Computed values

orthorhombic IrMg₂O₈Pu (Cmmm) by HSE06 => computed energy gap 0.87 eV